First-principles data

At the r2SCAN ΔSCF on r2SCAN+rVV10 geometries level, a surface Ta atom (bonded to 10 Ta, and to 2 C and Mo of the adsorbate; level with the adsorbate-free surface's top heavy atom; one of 2 alike) beside intact adsorbed Mo(CO)6 on pristine tantalum (110) substrate (coverage 0.81 per nm²) (remark: its lab check passed, but had no case like this) shows a Ta 4f7/2 BE (vs. E_F, one-point calibration to experiment) of 22.20 eV, an E_B(Ta 4f7/2) − E_B(substrate Ta 4f7/2) of 0.63 eV, an initial-state contribution to the Ta 4f7/2 core-level shift relative to the substrate peak of 0.45 eV and a Ta 4f7/2 core-level shift from the substrate line (final-state part only) of 0.18 eV.